Calculated properties

| Compound | Symmetry | Method | Remark | E_f [eV atom⁻¹] |
|---|---|---|---|---|
| AuInSn | Ima2 | PBEsol | - | -0.14 |
| LiKMoSe₄ | I-4 | r2SCAN+rVV10 | - | -0.75 |
| RbGeH₃ | P2₁/m | PBEsol | - | -0.15 |
| Ag2SnSSe2 | Cmc21 | LDA | doubtful: it includes the strain energy of another functional's geometry | -0.18 |
| CdPSeS2 | C2/m | r2SCAN+D3(BJ) | - | -0.54 |
| SrCa3Te3S | Amm2 | PET-MAD-S 1.6 (machine-learned potential) | - | -2.06 |
| BaS₃ | C2/m | PBEsol+SOC | doubtful: it includes the strain energy of another functional's geometry | -1.01 |
| Mo3WIr2Cu2 | C222 | TM | doubtful: it includes the strain energy of another functional's geometry | 0.10 |
| Mg2AsI | R3m | HSE06 | doubtful: it includes the strain energy of another functional's geometry | -0.81 |
| LiZrRhPb | F-43m | MS2 | - | -0.60 |
| Al₃B₂P₃As₂ | R3m | revTPSS | doubtful: it includes the strain energy of another functional's geometry | -0.18 |
| RuRh₂Pd | P4/mmm | SCAN | - | 0.03 |